First-principles data

single interstitial Li atom in a-Y2Si2O7, εF = Eg/2, referenced to the VBM / r2SCAN (remark: not checked against measurements; a learned potential made the glass) / most stable charge state 1 e
diamond cubic elemental silicon in Fd-3m, #227, (N_Si + Ni_i) complex, lowest formation energy configuration for each q / HSE06 / lowest principal value of the elastic dipole (positive if it expands the crystal) (charge +1, Fermi level at the valence band top) -12.6 eV / middle principal value of the elastic dipole (positive if it expands the crystal) (charge +1, Fermi level at the valence band top) -11.7 eV / highest principal value of the elastic dipole (positive if it expands the crystal) (charge +1, Fermi level at the valence band top) 2.0 eV
amorphous InGaZnO4 generated with a cooling rate of 3 K/ps, Ga atom (bonded to 4 O; 2.95 Å from the defect) at an O vacancy holding two H (charge +2; as one H on metal and a hydroxyl; the missing O was bonded to 2 In and 1 Zn; nearest metals In at 2.1 Å, Zn at 2.1 Å, In at 2.2 Å, Ga at 2.9 Å and Zn at 3.4 Å) / HSE06 on r2SCAN geometries (remark: such values missed their lab check; a learned potential made the glass) / quadrupole coupling C_Q of ⁷¹Ga 17.3 MHz
gas-phase reaction In(NMe2)3 + NH3 → In(NH2)(NMe2)2 + HNMe2 / PBE0-D3(BJ) / magnitude of the transition state's imaginary frequency 1257 cm-1 / N-H distance in the transition state (breaking bond) 1.266 Å / In-N distance in the transition state (breaking bond) 2.208 Å / N-H distance in the transition state (forming bond) 1.348 Å / In-N distance in the transition state (forming bond) 2.240 Å
alpha-Ga2O3 in R-3c, Pd on Ga's site / r2SCAN with HSE06 band edges (remark: a further charge may be stable) / highest stable charge 1 e / lowest stable charge -1 e
organosilicate glass (SiCOH) with 25% of its bridges as Si-CH2-Si (Si32C16O48H32 model), reaction Si-O + NH3 → Si-NH2 + H-O of one molecule with one Si-O bond, attack on Si bonded to 4 O, cleaving one typical 1.62 Å bond to O that bridges 2 Si at 136° / PBE0-D3(BJ) on r2SCAN+rVV10 geometries (remark: barely checked against measurements; the glass is a bond-switching model; probably about 0.2 eV too low, to judge by coupled cluster on molecules) / transition-state energy (relative to the free gas and the empty glass) 2.09 eV / activation barrier (from the molecule's lowest state beside the bond) 2.24 eV
the reaction CHOH* → COH* + H* on Al-terminated θ-CuAl2(001) / optB88-vdW//rev-vdW-DF2 (remark: not checked against measurements) / reaction energy (each species adsorbed separately) 0.98 eV
dissociation of WF3Cl2 into WF3Cl and Cl in the gas phase / CCSD(T)//ωB97X-D3(BJ) (remark: not checked against measurements; a ground state's spin is unsure) / bond dissociation energy at 0 K 3.28 eV
gaseous Zn(EtCp)2, name: bis(ethylcyclopentadienyl)zinc / r2SCAN-D4//ωB97X-D3(BJ) (remark: not checked against measurements) / vertical ionization energy 7.07 eV / adiabatic ionization energy 6.83 eV / adiabatic electron affinity (the anion is rearranged) 0.58 eV / anion vertical detachment energy (the anion is rearranged) 1.92 eV
bare Rh(111), C atom (in C6H18HfN3; bonded to 3 H and N; C-N 1.45 Å) of the adsorbed product of the step Hf(NMe2)4 → Hf(NMe2)3* + NMe2*, coverage 1.01 per nm² / r2SCAN ΔSCF on r2SCAN+rVV10 geometries (remark: its lab check passed, but had no case like this; the product may have lower forms; the hole is probably overscreened in this small cell) / core-level C 1s binding energy (from the Fermi level, calibrated to one measured line) 285.64 eV
4H-carborundum in P6_3mc, #186, (Cl_C + H_i) complex, 4H polytype, charge -1, spin 1/2, on the hexagonal site of C, about C1 symmetry, nucleus: Si with 4 C at 1.89 to 1.91 Å and 1 Si at 2.64 Å, 2.64 Å from the atom with the most spin / PBEsol on HSE06 geometries / net spin on the atom (in its Voronoi cell) 0.052 electrons
scission of surface-bound CC(O)CHC(C)O into surface-bound CC(O)CHCO and a carbon adatom on Mo(111) / r2SCAN+rVV10//rev-vdW-DF2 (remark: not checked against measurements) / reaction energy (each species adsorbed separately) -0.16 eV
gas-phase reaction [CaF2]2 → 2 CaF2 / a collision-limit estimate on CCSD(T)//PBE0-D3(BJ) (remark: not checked against measurements) / log10 of an upper bound on the high-pressure rate constant in s⁻¹ (200 °C) -12.8 / log10 of an upper bound on the high-pressure rate constant in s⁻¹ (300 °C) -7.4 / log10 of an upper bound on the high-pressure rate constant in s⁻¹ (400 °C) -3.6
a-HfO2 slab with 6.7 surface OH per nm², reaction C6H6N* + H2 → aniline + H* at a full inhibitor layer of aniline (bound by aniline + OH* → C6H6N* + H2O; 4.2 per nm²), supercell area 1.19 nm², p_gas = 10 Pa / transition-state theory on rev-vdW-DF2//r2SCAN+rVV10 (remark: r2SCAN+rVV10 missed its lab check on layers' densities and losses; a lower path may exist; one patch of a glass that a learned potential made; the loss may only thin the layer) / log10 of the net rate per site in s⁻¹, ignoring competing reactions (150 °C) -10.1 / log10 of the net rate per site in s⁻¹, ignoring competing reactions (250 °C) -7.7 / log10 of the net rate per site in s⁻¹, ignoring competing reactions (350 °C) -6.1 / log10 of the net rate per site in s⁻¹, ignoring competing reactions (450 °C) -4.9
the gas-phase dissociative electron attachment e⁻ + MnMe2 → MnMe⁻ + CH3 / PBE0-D3(BJ)//ωB97X-D3(BJ) (remark: not checked against measurements) / thermochemical threshold energy at 0 K 1.95 eV
MoF6/r-TiO2(110) (clean), adsorbed as the whole molecule, 0.87 per square nanometre / r2SCAN+rVV10 (remark: not checked against measurements; the gap nearly closes, so it's sensitive to the cell and method; depends on the slab's thickness; at best metastable, as a reacted form is lower in r2SCAN+rVV10) / adsorption energy (negative if bound) -0.84 eV